GaAl3P3Sb [P3m1], substitutional Sn impurity at the Ga site, substitution level 1/4 by TASK -> calculated gap between the highest occupied and lowest unoccupied levels 0.000 eV
InGeS3 [P-31m] by HSE06+D3 -> calculated direct band gap 2.787 eV
Mg5RhCu4 [P4/mmm], neutral missing Mg atom (site 3 of 3), calculated in a cell of 40 atoms by DFT (PBEsol) -> DOS within ~0.4 eV of EF 0.343 states/eV per atom
IrRhGe4 [I4_1/amd] by OFR2 -> DOS within ~0.4 eV of EF 0.419 states/eV per atom